DFT results

| Formula | Symmetry | Case | Theory | Remark | Result | measured |
|---|---|---|---|---|---|---|
| Ga4Al4AsSb7 | Cm | - | PBEsol | - | computed widest gap near the Fermi level 0.351 eV; computed gap between filled and empty levels 0.351 eV | - |
| hexagonal Mg3BN3 | - | Se-on-Mg substitution (SeMg) (3-fold site), 1 in 24 | r2SCAN | - | computed widest gap near the Fermi level 0.883 eV; computed gap between filled and empty levels 0.883 eV | - |
| Cr2CoGaO6 | R3 | Ge substituting for Co, 1 in 4 | HSE06 | - | computed widest gap near the Fermi level 2.659 eV; computed gap between filled and empty levels 0.135 eV; net spin moment of the cell 31 μB; largest spin moment on one atom 2.607 μB | - |
| K2PtC6N6 | P-31m | Ge substituting for C, 1 in 18 | HISS | - | computed widest gap near the Fermi level 4.688 eV; computed gap between filled and empty levels 4.688 eV | - |
| CdHg3Zn2S6 | Cm | neutral Cd-on-Zn antisite defect (CdZn) (site 1 of 2), 36-atom cell | HSE06 | - | computed widest gap near the Fermi level 1.384 eV; computed gap between filled and empty levels 1.384 eV | - |
| TlInTiF6 | Cm | Cl substituting for F (site 3 of 4), 1 in 24 | SG4 | - | computed widest gap near the Fermi level 2.595 eV; computed gap between filled and empty levels 2.595 eV | - |
| Ag3TaSSe3 | R3m | Mg-on-Ag substitution (MgAg), 1 in 12 | r2SCAN+rVV10 | - | computed widest gap near the Fermi level 1.267 eV; computed gap between filled and empty levels 0.276 eV | - |
| rutile GeO2 | P42/mnm | Mo-on-Ge substitution (MoGe), 1 in 8 | r2SCAN+D3(BJ) | doubtful | computed widest gap near the Fermi level 0.726 eV | undoped GeO2 (rutile, P42/mnm): band gap 4.68 eV |
| Ga5AlP2As4 | Pmm2 | - | PBEsol | - | computed widest gap near the Fermi level 1.042 eV; computed gap between filled and empty levels 1.042 eV | - |
| CuInGa4Se8 | P-42m | neutral Ga interstitial (Ga_i), 28-atom cell | r2SCAN+D4 | - | computed widest gap near the Fermi level 0.876 eV; computed gap between filled and empty levels 0.000 eV | - |
| Na2MnSiSe4 | P-4 | neutral Mn vacancy (site 2 of 2), 32-atom cell | r2SCAN | - | computed widest gap near the Fermi level 1.598 eV; computed gap between filled and empty levels 0.314 eV | - |
| Ga3Se2S | P3m1 | Bi-on-S substitution (BiS) (site 2 of 2), 1 in 6 | PBEsol+D3(BJ) | - | computed widest gap near the Fermi level 0.692 eV; computed gap between filled and empty levels 0.000 eV | - |